## amorphous gallium-zinc oxide (1:5 Ga:Zn), O atom (bonded to 2 Ga and 1 Zn; to 2 Ga and 2 Zn without the defect; 2.58 Å from the defect) at an O vacancy (charge +2; the missing O was bonded to 1 Ga and 2 Zn; nearest metals Zn at 1.8 Å, Zn at 1.8 Å, Ga at 2.9 Å, Zn at 3.1 Å and Zn at 3.5 Å)
DFT-r2SCAN results
remark: such values missed their lab check; a learned potential made the glass; the sign means little, as η is near 1
NQCC C_Q for ¹⁷O: -4.35 MHz
electric-field-gradient (EFG) asymmetry η: 0.90